Formula; Space group; Method; Formation energy [eV/atom]
AuGaZrO4; C2/c; r2SCAN meta-GGA; -2.3